DFT results

Compound & Symmetry & Case & Theory & Result \\
\hline
TaW4MoAs6 & P3m1 & +1.6% uniaxial strain along [0001] & r2SCAN meta-GGA & density of electronic states g(E) within roughly 0.4 eV on either side of the Fermi level 0.984 states/eV per atom; E$_{strain}$ 2.956 meV atom⁻¹; uniaxial stress (tension positive) 3.134 GPa \\
Sr2MgNbO6 & C2/m & +3% biaxial strain in the (001) plane, other dimensions held & GGA-PBEsol & density of electronic states g(E) within roughly 0.2 eV on either side of the Fermi level 0.728 states/eV per atom; E$_{strain}$ 19.26 meV atom⁻¹; mean in-plane stress σ$_{∥}$ (positive = tensile) 7.916 GPa \\